DFT results

Pt4Si3P2S3 in R3 by HSE06 -> ΔE_f -0.83 eV per atom
CaZn in Cmcm by r2SCAN+rVV10 -> ΔE_f -0.23 eV per atom
Ni2Rh in Immm by PBE -> ΔE_f 0.03 eV per atom
K2SnBr6 in P1 by PBEsol -> ΔE_f -1.14 eV per atom [measured: K2SnBr6 (phase not stated): formation enthalpy -1218 kJ/mol (298 K)]
Lu2TeO6 in P21/c by r2SCAN+rVV10 -> ΔE_f -2.74 eV per atom
Li4BeP2 in Pmm2 by LAK -> ΔE_f -0.62 eV per atom
CrB2O3F2 in Cm by r2SCAN+rVV10 -> ΔE_f -2.63 eV per atom
LaPtAu in Imma by r2SCAN+rVV10 -> ΔE_f -0.83 eV per atom